Calculated properties

compound  symmetry  system  method  crystal density [g/cm³]  mean nearest-neighbour distance [Å]  a [Å]  lattice constant b [Å]  lattice parameter c [Å]  β angle of the conventional unit cell [degrees]
SnGe3S2TeSe  No. 6  (2+2) SL  rev-vdW-DF2  5.125  2.530  4.414  3.956  22.53  90.47
Hf2Zr2CN3  Cm  4 + 4 superlattice  r²SCAN  10.24  2.264  10.75  3.234  11.24  100.0